Simulation summary

Calculations on NbMoSe4 (space group Cm) (+0.75% uniaxial strain along [100]) with rev-vdW-DF2 yield a density of electronic states g(E) within roughly 0.2 eV on either side of the Fermi level of 0.625 states/eV per atom, an E(ε) − E(0) of 0.132 meV atom⁻¹ and a tension-positive uniaxial stress of 0.374 GPa.
Calculations on TiW2TaSe8 (space group #25) with optB88-vdW yield a density of electronic states g(E) within roughly 0.4 eV on either side of the Fermi level of 0.503 states/eV per atom.
With DFT (LDA), we obtain for ReWS2Se2 (space group #156) (remark: doubtful: it includes the strain energy of another functional's geometry) a formation enthalpy of -0.5 eV per atom.
With DFT-PBE, we obtain for Ni6ZrGe6 (space group #191) a maximum local spin moment of 0.000 Bohr magnetons.
With PBE+U, we obtain for CoMgO2 (space group #11) an a-axis lattice constant of 7.387 angstrom, a b of 3.000 angstrom, a lattice constant c of 7.392 angstrom and a cell angle beta (conventional cell) of 108.3 °.
Calculations on AlBAs2 (space group #160) with MS2 yield a V/N of 18 Å3/atom.
Calculations on Zn4Mg3O7 (space group #160) (R3m order with 14% unlike pairs) with MACE-MPA-0 (machine-learned potential) yield a V/N of 12 Å3/atom.
With DFT (LDA), we obtain for VMnAsP (space group #156) (at 1.5 GPa) a net spin moment of 0.3 μB/atom.
Calculations on Al2ScLaO6 (space group #155) with WC yield a computed lowest direct band-gap energy E_dir of 3.783 eV.
Calculations on inverse spinel cadmium indium oxide (space group #74) (+0.75% biaxial strain in the (001) plane) with DFT-PBEsol (remark: doubtful: the gap is so narrow that the bands may be crossed or inverted) yield a computed lowest direct band-gap energy E_dir of 0.025 eV.
With PBEsol+D3(BJ), we obtain for Ga2Al2P3As (space group Pm) (+3.6% uniaxial strain along [100]) a computed band-gap energy of 1.0 eV.
With MACE-MPA-0 (machine-learned potential), we obtain for Zr3Pb2CaO9 (space group #38) (+2% uniaxial strain along [010], other dimensions held) an E(ε) − E(0) of 4.051 meV atom⁻¹ and a tension-positive uniaxial stress of 4.223 GPa.